Computed values

Crystal & Symmetry & Functional & Relative mass increase Δm/m$_{0}$ for the first Cu uptake step [%] \\
\hline
Zr$_{2}$Ni$_{2}$Si$_{3}$ & Cmcm & r2SCAN & 12.4 \\